First-principles data

* ordered Zr2Se2.5S0.5 (C2/m): r2SCAN meta-GGA interband part of Im ε(ω) at a photon energy of 0.5 eV 6.9, interband part of Im ε(ω) at a photon energy of 0.75 eV 0.99, interband part of Im ε(ω) at a photon energy of 1 eV 1.4, interband part of Im ε(ω) at a photon energy of 1.25 eV 12, interband part of Im ε(ω) at a photon energy of 1.5 eV 21, interband part of Im ε(ω) at a photon energy of 2 eV 18
* Ca2LaMg (P4mm): r2SCAN meta-GGA interband part of Im ε(ω) at a photon energy of 0.5 eV 43, interband part of Im ε(ω) at a photon energy of 0.75 eV 42, interband part of Im ε(ω) at a photon energy of 1 eV 49, interband part of Im ε(ω) at a photon energy of 1.25 eV 27, interband part of Im ε(ω) at a photon energy of 1.5 eV 21, interband part of Im ε(ω) at a photon energy of 2 eV 10
* SrPd4In6 (I-42m): r2SCAN meta-GGA interband part of Im ε(ω) at a photon energy of 3 eV 11, interband part of Im ε(ω) at a photon energy of 5 eV 4.9
* GaGe2Nb5 (I4/mcm): r2SCAN meta-GGA interband part of Im ε(ω) at a photon energy of 0.5 eV 66, interband part of Im ε(ω) at a photon energy of 0.75 eV 46, interband part of Im ε(ω) at a photon energy of 1 eV 37, interband part of Im ε(ω) at a photon energy of 1.25 eV 32, interband part of Im ε(ω) at a photon energy of 1.5 eV 28, interband part of Im ε(ω) at a photon energy of 2 eV 23
* CoMgRhSi (F-43m): r2SCAN meta-GGA interband part of Im ε(ω) at a photon energy of 3 eV 10, interband part of Im ε(ω) at a photon energy of 5 eV 7.7
* GaZr3N2 (P63/mmc): r2SCAN meta-GGA interband part of Im ε(ω) at a photon energy of 0.5 eV 49, interband part of Im ε(ω) at a photon energy of 0.75 eV 49, interband part of Im ε(ω) at a photon energy of 1 eV 36, interband part of Im ε(ω) at a photon energy of 1.25 eV 37, interband part of Im ε(ω) at a photon energy of 1.5 eV 34, interband part of Im ε(ω) at a photon energy of 2 eV 26
* ordered Sr2.5Ca0.5As2 (Immm): r²SCAN+rVV10 interband part of Im ε(ω) at a photon energy of 3 eV 8.5, interband part of Im ε(ω) at a photon energy of 5 eV 5.6
* Pd15Y4Zr (P4/mmm): r2SCAN meta-GGA interband part of Im ε(ω) at a photon energy of 0.5 eV 13, interband part of Im ε(ω) at a photon energy of 0.75 eV 3.6, interband part of Im ε(ω) at a photon energy of 1 eV 4.6, interband part of Im ε(ω) at a photon energy of 1.25 eV 8.0, interband part of Im ε(ω) at a photon energy of 1.5 eV 6.5, interband part of Im ε(ω) at a photon energy of 2 eV 22
* Ca2Ge2IrRh (Ibam): r2SCAN meta-GGA interband part of Im ε(ω) at a photon energy of 0.5 eV 14, interband part of Im ε(ω) at a photon energy of 0.75 eV 11, interband part of Im ε(ω) at a photon energy of 1 eV 17, interband part of Im ε(ω) at a photon energy of 1.25 eV 21, interband part of Im ε(ω) at a photon energy of 1.5 eV 17, interband part of Im ε(ω) at a photon energy of 2 eV 16
* Ca4Rh7Sb6 (Im-3m): r2SCAN meta-GGA interband part of Im ε(ω) at a photon energy of 3 eV 8.9, interband part of Im ε(ω) at a photon energy of 5 eV 6.0
* Fe4RuV5 (P4/mmm): r2SCAN meta-GGA interband part of Im ε(ω) at a photon energy of 0.5 eV 74, interband part of Im ε(ω) at a photon energy of 0.75 eV 35, interband part of Im ε(ω) at a photon energy of 1 eV 27, interband part of Im ε(ω) at a photon energy of 1.25 eV 27, interband part of Im ε(ω) at a photon energy of 1.5 eV 25, interband part of Im ε(ω) at a photon energy of 2 eV 20
* Ga3La2PdPt4 (P-4m2): r2SCAN meta-GGA interband part of Im ε(ω) at a photon energy of 3 eV 11, interband part of Im ε(ω) at a photon energy of 5 eV 8.4
* Al4IrRhY2 (Amm2): r2SCAN meta-GGA interband part of Im ε(ω) at a photon energy of 3 eV 13, interband part of Im ε(ω) at a photon energy of 5 eV 7.9
* AgAl3Sr (Cmcm): r2SCAN meta-GGA interband part of Im ε(ω) at a photon energy of 0.5 eV 68, interband part of Im ε(ω) at a photon energy of 0.75 eV 45, interband part of Im ε(ω) at a photon energy of 1 eV 31, interband part of Im ε(ω) at a photon energy of 1.25 eV 27, interband part of Im ε(ω) at a photon energy of 1.5 eV 17, interband part of Im ε(ω) at a photon energy of 2 eV 18
* Y2Ni3RuGe4 (P-4m2): r2SCAN meta-GGA interband part of Im ε(ω) at a photon energy of 0.5 eV 52, interband part of Im ε(ω) at a photon energy of 0.75 eV 51, interband part of Im ε(ω) at a photon energy of 1 eV 34, interband part of Im ε(ω) at a photon energy of 1.25 eV 28, interband part of Im ε(ω) at a photon energy of 1.5 eV 24, interband part of Im ε(ω) at a photon energy of 2 eV 14
* Hg2SeS (P-4m2): r²SCAN+rVV10 interband part of Im ε(ω) at a photon energy of 3 eV 6.9, interband part of Im ε(ω) at a photon energy of 5 eV 5.1
* PPdY (P63/mmc): r2SCAN meta-GGA interband part of Im ε(ω) at a photon energy of 3 eV 9.5, interband part of Im ε(ω) at a photon energy of 5 eV 8.3
* Ca3LaSe4 (Cmmm): r²SCAN+rVV10 interband part of Im ε(ω) at a photon energy of 3 eV 0.31, interband part of Im ε(ω) at a photon energy of 5 eV 7.4
* Ag3SeS (C2/m): r2SCAN meta-GGA interband part of Im ε(ω) at a photon energy of 0.5 eV 9.8, interband part of Im ε(ω) at a photon energy of 0.75 eV 7.4, interband part of Im ε(ω) at a photon energy of 1 eV 6.7, interband part of Im ε(ω) at a photon energy of 1.25 eV 5.6, interband part of Im ε(ω) at a photon energy of 1.5 eV 4.6, interband part of Im ε(ω) at a photon energy of 2 eV 1.8
* Ba4Au3Ga (Pmm2): r2SCAN meta-GGA interband part of Im ε(ω) at a photon energy of 0.5 eV 58, interband part of Im ε(ω) at a photon energy of 0.75 eV 35, interband part of Im ε(ω) at a photon energy of 1 eV 23, interband part of Im ε(ω) at a photon energy of 1.25 eV 16, interband part of Im ε(ω) at a photon energy of 1.5 eV 15, interband part of Im ε(ω) at a photon energy of 2 eV 8.4
* CIn2Ti6 (Fm-3m): r2SCAN meta-GGA interband part of Im ε(ω) at a photon energy of 3 eV 13, interband part of Im ε(ω) at a photon energy of 5 eV 5.4
* AuBa4Pt (P4/mmm): r2SCAN meta-GGA interband part of Im ε(ω) at a photon energy of 0.5 eV 40, interband part of Im ε(ω) at a photon energy of 0.75 eV 28, interband part of Im ε(ω) at a photon energy of 1 eV 32, interband part of Im ε(ω) at a photon energy of 1.25 eV 22, interband part of Im ε(ω) at a photon energy of 1.5 eV 10, interband part of Im ε(ω) at a photon energy of 2 eV 3.8
* HfFe4Sb (F-43m): r2SCAN meta-GGA interband part of Im ε(ω) at a photon energy of 0.5 eV 35, interband part of Im ε(ω) at a photon energy of 0.75 eV 35, interband part of Im ε(ω) at a photon energy of 1 eV 50, interband part of Im ε(ω) at a photon energy of 1.25 eV 49, interband part of Im ε(ω) at a photon energy of 1.5 eV 40, interband part of Im ε(ω) at a photon energy of 2 eV 29
* CuNiRhSn (F-43m): r2SCAN meta-GGA interband part of Im ε(ω) at a photon energy of 3 eV 8.6, interband part of Im ε(ω) at a photon energy of 5 eV 6.9